We ran DFT (PBE) on a (11-20)-oriented surface of GaInTe2 (R-3m) (8.3 Å thick) and found that its near-Fermi-level density of states (DOS, window half-width ≈ 0.2 eV) is 0.353 states/eV per atom.